Within r2SCAN meta-GGA, SrMg2V2O8 in I41cd (at 600 K) is found to have a frequency below which heat is carried (50%) of 54 cm-1 and a frequency below which heat is carried (90%) of 329 cm-1. rhombohedral CsMgH3 in R-3m, rhombohedral (for T = 300 K) was studied in r2SCAN meta-GGA, where its frequency below which heat is carried (50%) equals 38 cm-1 and its frequency below which heat is carried (90%) equals 71 cm-1. Within r²SCAN+rVV10, GeSe2 in Fdd2 (at 300 K) is found to have a median speed (heat carriers along the worst direction) of 0.79 km/s and a median lifetime (heat carriers along the worst direction) of 6.3 ps. hexagonal UFe3B2 in P6/mmm, hexagonal was studied in r2SCAN meta-GGA, where its highest phonon frequency equals 667 cm-1, its mean phonon frequency equals 303 cm-1, its Debye temperature of the mean phonon frequency equals 581 K, its widest phonon gap equals 33 cm-1, its zero point energy equals 56.4 meV/atom and its isochoric specific heat at 298 K equals 0.285 J/(g K).